Calculated properties

r2SCAN+rVV10 predicts that V2O4(SO4) [Pnma] has a number of electrons in occupied 3d states per V atom of 2.9, a VBM-referenced center of mass of the occupied V 3d partial DOS of -4.01 eV, a number of electrons in occupied 3p states per S atom of 1.3, a VBM-referenced center of mass of the occupied S 3p partial DOS of -5.94 eV, a number of electrons in occupied 2p states per O atom of 4.7 and a VBM-referenced center of mass of the occupied O 2p partial DOS of -2.96 eV.

r2SCAN+U gives CuHBS3O12 [P-1] a number of electrons in occupied 3p states per S atom of 1.3, a VBM-referenced center of mass of the occupied S 3p partial DOS of -6.65 eV, a number of electrons in occupied 2p states per O atom of 4.8 and a VBM-referenced center of mass of the occupied O 2p partial DOS of -3.29 eV.

r²SCAN gives the erbium aluminum germanide ErAlGe [Cmcm] a number of electrons in occupied 4p states per Ge atom of 3.0 and an occupied Ge 4p band center relative to the Fermi level of -3.08 eV.

r²SCAN gives the Eu-Cd-Pb compound EuCdPb [P6$_3$mc] a number of electrons in occupied 6s states per Pb atom of 1.6, an occupied Pb 6s band center relative to the Fermi level of -9.08 eV, a number of electrons in occupied 6p states per Pb atom of 3.3 and an occupied Pb 6p band center relative to the Fermi level of -2.23 eV.

r²SCAN predicts that the sodium lithium uranium sulfide Na$_3$LiU$_2$S$_6$ [C2/m] has a number of electrons in occupied 6d states per U atom of 2.4, a number of electrons in occupied 5f states per U atom of 2.9, an occupied U 5f band center relative to the Fermi level of -1.24 eV, a number of electrons in occupied 3p states per S atom of 4.7 and an occupied S 3p band center relative to the Fermi level of -3.20 eV.

r2SCAN+rVV10 predicts that C$_{14}$H$_8$F$_6$N$_2$ [P2$_1$/c] has a number of electrons in occupied 2p states per C atom of 2.6, a VBM-referenced center of mass of the occupied C 2p partial DOS of -5.08 eV, a number of electrons in occupied 1s states per H atom of 0.7, a VBM-referenced center of mass of the occupied H 1s partial DOS of -5.66 eV, a number of electrons in occupied 2p states per N atom of 3.1 and a VBM-referenced center of mass of the occupied N 2p partial DOS of -4.09 eV.

r²SCAN predicts that Zr3RuZn2 [P-3m1] has a number of electrons in occupied 4d states per Zr atom of 3.3, an occupied Zr 4d band center relative to the Fermi level of -2.17 eV, a number of electrons in occupied 4d states per Ru atom of 7.3, an occupied Ru 4d band center relative to the Fermi level of -2.72 eV, a number of electrons in occupied 3d states per Zn atom of 9.9 and an occupied Zn 3d band center relative to the Fermi level of -7.52 eV.

r²SCAN predicts that Y2Fe2C3 [C2/m] has a number of electrons in occupied 4d states per Y atom of 2.0, a number of electrons in occupied 3d states per Fe atom of 6.6, an occupied Fe 3d band center relative to the Fermi level of -3.01 eV, a number of electrons in occupied 2p states per C atom of 3.3 and an occupied C 2p band center relative to the Fermi level of -3.73 eV.

r²SCAN predicts that the Mg-Ga-Al compound Mg$_{16}$GaAl$_{12}$ [I$\bar{4}$3m] has a number of electrons in occupied 4s states per Ga atom of 1.6, an occupied Ga 4s band center relative to the Fermi level of -4.85 eV, a number of electrons in occupied 4p states per Ga atom of 1.9, an occupied Ga 4p band center relative to the Fermi level of -4.20 eV, a number of electrons in occupied 3p states per Al atom of 3.0 and an occupied Al 3p band center relative to the Fermi level of -3.27 eV.

r²SCAN predicts that the lanthanum zinc aluminum germanide LaZnAlGe$_2$ [P3m1] has a number of electrons in occupied 5d states per La atom of 2.1, an occupied La 5d band center relative to the Fermi level of -2.80 eV, a number of electrons in occupied 4f states per La atom of 0.2, an occupied La 4f band center relative to the Fermi level of -1.64 eV, a number of electrons in occupied 3d states per Zn atom of 10 and an occupied Zn 3d band center relative to the Fermi level of -7.53 eV.

r²SCAN predicts that the Mg-Zr-Cu compound MgZr$_4$Cu [P4/mmm] has a number of electrons in occupied 4d states per Zr atom of 3.2, an occupied Zr 4d band center relative to the Fermi level of -1.55 eV, a number of electrons in occupied 3d states per Cu atom of 9.7 and an occupied Cu 3d band center relative to the Fermi level of -3.56 eV.

r²SCAN gives the Fe-Rh-Pd-Ga compound FeRh$_4$PdGa$_2$ [P4/mmm] a number of electrons in occupied 3d states per Fe atom of 6.4, an occupied Fe 3d band center relative to the Fermi level of -4.01 eV, a number of electrons in occupied 4d states per Rh atom of 8.4, an occupied Rh 4d band center relative to the Fermi level of -2.76 eV, a number of electrons in occupied 4d states per Pd atom of 9.2 and an occupied Pd 4d band center relative to the Fermi level of -3.06 eV.

r²SCAN predicts that the scandium titanium phosphide ScTiP [P4/nmm] has a number of electrons in occupied 3d states per Sc atom of 2.0, an occupied Sc 3d band center relative to the Fermi level of -2.02 eV, a number of electrons in occupied 3d states per Ti atom of 3.1, an occupied Ti 3d band center relative to the Fermi level of -1.59 eV, a number of electrons in occupied 3p states per P atom of 4.0 and an occupied P 3p band center relative to the Fermi level of -3.99 eV.

r²SCAN gives the Ba-Pd-Ga compound Ba$_3$PdGa$_2$ [C2/c] a number of electrons in occupied 5p states per Ba atom of 6.0, an occupied Ba 5p band center relative to the Fermi level of -14.21 eV, a number of electrons in occupied 4d states per Pd atom of 9.5, an occupied Pd 4d band center relative to the Fermi level of -2.90 eV, a number of electrons in occupied 4s states per Ga atom of 1.4 and an occupied Ga 4s band center relative to the Fermi level of -6.00 eV.

r²SCAN predicts that Ga$_2$SrB$_2$O$_7$ [Cmcm] has a number of electrons in occupied 4s states per Ga atom of 0.5, a VBM-referenced center of mass of the occupied Ga 4s partial DOS of -5.28 eV, a number of electrons in occupied 4p states per Ga atom of 0.8, a VBM-referenced center of mass of the occupied Ga 4p partial DOS of -3.18 eV, a number of electrons in occupied 2p states per B atom of 1.1 and a VBM-referenced center of mass of the occupied B 2p partial DOS of -4.48 eV.

r²SCAN gives Zr$_{10}$Si$_3$Sb$_3$ [P$\bar{6}$2m] a number of electrons in occupied 4d states per Zr atom of 3.2, an occupied Zr 4d band center relative to the Fermi level of -2.11 eV, a number of electrons in occupied 3p states per Si atom of 3.1, an occupied Si 3p band center relative to the Fermi level of -2.93 eV, a number of electrons in occupied 5s states per Sb atom of 1.4 and an occupied Sb 5s band center relative to the Fermi level of -10.72 eV.

r²SCAN predicts that the rubidium thallium zinc fluoride Rb$_3$Tl$_3$ZnF$_8$ [R$\bar{3}$m] has a number of electrons in occupied 3d states per Zn atom of 10, a VBM-referenced center of mass of the occupied Zn 3d partial DOS of -3.11 eV, a number of electrons in occupied 2p states per F atom of 5.7 and a VBM-referenced center of mass of the occupied F 2p partial DOS of -2.13 eV.

r2SCAN+rVV10 gives C₅H₄AgN₂O₆Re [P2₁/c, monoclinic] a number of electrons in occupied 2p states per O atom of 4.7, a VBM-referenced center of mass of the occupied O 2p partial DOS of -4.13 eV, a number of electrons in occupied 2p states per N atom of 3.3, a VBM-referenced center of mass of the occupied N 2p partial DOS of -5.35 eV, a number of electrons in occupied 1s states per H atom of 0.5 and a VBM-referenced center of mass of the occupied H 1s partial DOS of -7.03 eV.

r2SCAN+rVV10 predicts that C$_{14}$H$_{18}$N$_{12}$O$_8$Zn [P$\bar{1}$] has a number of electrons in occupied 2p states per N atom of 3.2, a VBM-referenced center of mass of the occupied N 2p partial DOS of -4.23 eV, a number of electrons in occupied 1s states per H atom of 0.5 and a VBM-referenced center of mass of the occupied H 1s partial DOS of -6.08 eV.

r²SCAN gives the lanthanum nickel tin germanide La$_2$Ni$_3$SnGe$_4$ [P$\bar{4}$m2] a number of electrons in occupied 4p states per Ge atom of 2.8 and an occupied Ge 4p band center relative to the Fermi level of -3.37 eV.

r²SCAN gives the calcium iridium germanide Ca$_3$Ir$_4$Ge$_4$ [Immm] a number of electrons in occupied 5d states per Ir atom of 8.3, an occupied Ir 5d band center relative to the Fermi level of -2.65 eV, a number of electrons in occupied 4s states per Ge atom of 1.5, an occupied Ge 4s band center relative to the Fermi level of -9.24 eV, a number of electrons in occupied 4p states per Ge atom of 3.1 and an occupied Ge 4p band center relative to the Fermi level of -3.59 eV.

r²SCAN gives K₂ZnPH [P2₁/m] a number of electrons in occupied 3p states per K atom of 6.0, a VBM-referenced center of mass of the occupied K 3p partial DOS of -14.19 eV, a number of electrons in occupied 3d states per Zn atom of 10, a VBM-referenced center of mass of the occupied Zn 3d partial DOS of -6.54 eV, a number of electrons in occupied 3p states per P atom of 4.8 and a VBM-referenced center of mass of the occupied P 3p partial DOS of -0.90 eV.

r²SCAN gives the Fe-Pd-Pt compound Fe$_2$PdPt$_3$ [Fddd] a number of electrons in occupied 3d states per Fe atom of 6.4, an occupied Fe 3d band center relative to the Fermi level of -3.63 eV, a number of electrons in occupied 4d states per Pd atom of 9.3, an occupied Pd 4d band center relative to the Fermi level of -3.31 eV, a number of electrons in occupied 5d states per Pt atom of 9.0 and an occupied Pt 5d band center relative to the Fermi level of -3.53 eV.

r2SCAN+U predicts that the copper cobalt gallium fluoride CuCoGaF$_6$ [P$\bar{3}$1c] has a number of electrons in occupied 4p states per Ga atom of 0.5, a VBM-referenced center of mass of the occupied Ga 4p partial DOS of -8.55 eV, a number of electrons in occupied 2p states per F atom of 5.6 and a VBM-referenced center of mass of the occupied F 2p partial DOS of -7.21 eV.